With vdW-DF-cx, we obtain for neutral In on the Pt site (In$_{Pt}$) in Rh$_{2}$PtIn in I4/mmm, tetragonal (32-atom simulation cell, with respect to the elemental phases) (remark: doubtful: it includes the strain energy of another functional's geometry) a formation energy of -0.53 eV. With r²SCAN+rVV10, we obtain for a neutral native Br interstitial (Br$_{i}$) in Sr$_{2}$H$_{2}$BrI in P4mm, tetragonal (24-atom simulation cell, with respect to the elemental phases) (remark: doubtful: it includes the strain energy of another functional's geometry) a formation energy of 0.14 eV. With PET-OMat-S+D3(BJ) (machine-learned potential), we obtain for neutral Te on the Mg site (Te$_{Mg}$) in MgGa$_{2}$Te$_{4}$ in R$\bar{3}$m, rhombohedral (28-atom simulation cell, with respect to the elemental phases) a formation energy of 2.72 eV. With r2SCAN meta-GGA, we obtain for a neutral vacancy on the Cr sublattice (V$_{Cr}$) in CrFe$_{2}$GaC in P4/mmm, tetragonal (30-atom simulation cell, with respect to the elemental phases) a formation energy of 1.20 eV. Calculations on a neutral vacancy on the Se sublattice (V$_{Se}$) (next to 3 Hg and 1 Mg) in Mg$_{2}$HgZn$_{2}$Se$_{5}$ in Cm, monoclinic (30-atom simulation cell, with respect to the elemental phases) with DFT (PBEsol) yield a formation energy of 1.63 eV. Calculations on a neutral vacancy on the Zr sublattice (V$_{Zr}$) in ZrAgCu in P$\bar{6}$m2, hexagonal (36-atom simulation cell, with respect to the elemental phases) with DFT (PBEsol) yield a formation energy of 2.63 eV. Calculations on a neutral H interstitial in LiTcF6 in Fm-3m (32-atom cell, from the pure elements) with DFT (PBEsol) (remark: doubtful: a missing or small moment may come from starting with too little spin, or none) yield a formation energy of 2.82 eV. Calculations on a neutral Al-on-Ir antisite in RuIrNi2Al4 in R-3m (32-atom cell, from the pure elements) with DFT (PBEsol) yield a formation energy of 2.21 eV. With optB88-vdW, we obtain for a neutral Te-on-Se antisite (site 2 of 3) in Y4Se5Te in C2/m (30-atom cell, from the pure elements) (remark: doubtful: it includes the strain energy of another functional's geometry) a formation energy of 0.62 eV. Calculations on neutral Si on the Co site (Si$_{Co}$) (site 2 of 2) in RuCo$_{3}$Si$_{8}$ in Fmmm, orthorhombic (24-atom simulation cell, with respect to the elemental phases) with BEEF-vdW (remark: doubtful: it includes the strain energy of another functional's geometry) yield a formation energy of 1.95 eV. With DFT-LDA, we obtain for a neutral vacancy on the Sc sublattice (V$_{Sc}$) in B1 scandium nitride (32-atom host supercell, Sc-rich regime) (remark: doubtful: it includes the strain energy of another functional's geometry) a formation energy of 10.09 eV. With r2SCAN meta-GGA, we obtain for a neutral Te vacancy (2-fold site) in TaPtTe5 in P21/m (28-atom cell, from the pure elements) (remark: doubtful: it includes the strain energy of another functional's geometry) a formation energy of 1.65 eV. Calculations on a neutral Pt-on-Zr antisite in ZrPtGa2 in Pnma (32-atom cell, from the pure elements) with PET-OMAD-S (machine-learned potential) yield a formation energy of 2.20 eV. With DFT (PBEsol), we obtain for neutral As on the Ga site (As$_{Ga}$) (site 3 of 4) in In$_{2}$Ga$_{4}$PAs$_{5}$ in P3m1, trigonal (36-atom simulation cell, with respect to the elemental phases) a formation energy of 1.80 eV. Calculations on a neutral vacancy on the Ca sublattice (V$_{Ca}$) in Ca$_{2}$CdI$_{6}$ in P$\bar{3}$1m, trigonal (27-atom simulation cell, with respect to the elemental phases) with MACE-MPA-0+D3(BJ) (machine-learned potential) yield a formation energy of 6.26 eV. Calculations on a neutral vacancy on the Ba sublattice (V$_{Ba}$) (9-fold site) in Ba$_{8}$Pt$_{5}$ in Amm2, orthorhombic (26-atom host supercell, Pt-rich regime) with PET-MAD-S 1.6 (machine-learned potential) yield a formation energy of 0.47 eV. Calculations on neutral interstitial He (He$_{i}$) in LaRu$_{2}$In$_{2}$B in P4/mmm, tetragonal (24-atom simulation cell, with respect to the elemental phases) with MACE-MPA-0 (machine-learned potential) yield a formation energy of 0.43 eV. With r²SCAN+SOC, we obtain for neutral Zn on the Te site (Zn$_{Te}$) (site 3 of 3) in Zn$_{4}$STe$_{3}$ in R3m, rhombohedral (32-atom simulation cell, with respect to the elemental phases) (remark: doubtful: it includes the strain energy of another functional's geometry) a formation energy of 3.72 eV. With r²SCAN+D3(BJ), we obtain for a neutral Hg vacancy (site 4 of 7) in CdHg7S3Te5 in P1 (32-atom cell, from the pure elements) (remark: doubtful: it includes the strain energy of another functional's geometry) a formation energy of 1.83 eV. Calculations on neutral Al on the Cu site (Al$_{Cu}$) (site 4 of 4) in Cu$_{4}$Ga$_{3}$AlSe$_{8}$ in P1, triclinic (32-atom simulation cell, with respect to the elemental phases) with DFT (PBEsol) (remark: doubtful) yield a formation energy of 1.45 eV. With r²SCAN+D3(BJ), we obtain for neutral Ag on the Cu site (Ag$_{Cu}$) (next to 6 Ag and 6 Cu) in Ag$_{2}$Cu$_{3}$ in P4$_{2}$/m, tetragonal (30-atom host supercell, Ag-rich regime) a formation energy of 0.29 eV. Calculations on a neutral Ga vacancy in Ca2GaBi4 in I4/mmm (28-atom cell, from the pure elements) with HSE06 hybrid DFT (remark: doubtful: it includes the strain energy of another functional's geometry) yield a formation energy of 0.08 eV. With DFT-LDA, we obtain for a neutral vacancy on the Zn sublattice (V$_{Zn}$) (6-fold site) in Ba$_{2}$Zn$_{3}$In$_{2}$ in C2/m, monoclinic (28-atom simulation cell, with respect to the elemental phases) (remark: doubtful: it includes the strain energy of another functional's geometry) a formation energy of 0.69 eV. With DFT-LDA, we obtain for neutral interstitial C (C$_{i}$) in Fe$_{7}$B$_{3}$ in P6$_{3}$mc, hexagonal (40-atom host supercell, Fe-rich regime) (remark: doubtful: it includes the strain energy of another functional's geometry) a formation energy of -0.04 eV.